DFT results

PdPtPTe3 (C2/m, No. 12) by HSE12 (remark: doubtful: it includes the strain energy of another functional's geometry) -> energy of mixing from Pd2PTe3 and Pt2PTe3 in the P-3m1 structure 4.982 meV/atom